First-principles data

CCHCHCHCC on the Si/Ti-terminated C54 TiSi₂(131) surface (a < b < c setting)
functional: rev-vdW-DF2
minimum adsorbate–surface C–Ti distance: 1.92 Å
minimum adsorbate–surface C–Si distance: 1.83 Å
maximum C–C bond distance in the adsorbate: 1.45 Å
length of the longest C-H bond within the adsorbed species: 1.10 Å

AlMe3 adsorbed on bare tetragonal SrTiO3(001), TiO2-ended, molecular adsorption, coverage 0.83 nm⁻²
functional: r2SCAN+rVV10
remark: the real surface's reconstruction is left out; at best metastable, as a reacted form is lower in r2SCAN+rVV10
shortest C-Ti bond length between adsorbate and surface: 2.39 Å
shortest Al-O bond length between adsorbate and surface: 1.80 Å
largest Δd(Al-C) on adsorption: 0.134 Å

ring species CH₂CHCHCHCHCH adsorbed on TiSi(210) with Si as the outermost layer (b axis shortest, a axis longest)
functional: rev-vdW-DF2
minimum adsorbate–surface C–Ti distance: 2.30 Å
minimum adsorbate–surface C–Si distance: 1.91 Å
maximum C–C bond distance in the adsorbate: 1.53 Å